Calculated properties

AlB₂N₃ (Cmc2₁) was studied in DFT-PBEsol, where its lowest ω_opt(Γ) (< 0 if imaginary) equals 314.9 1/cm, its ⟨ε∞⟩ equals 4.756 and its static refractive index n(0) averaged over directions equals 2.181.
Within HSE12s, GaSr₃ (P4/mmm) is found to have a lowest ω_opt(Γ) (< 0 if imaginary) of 51.51 1/cm.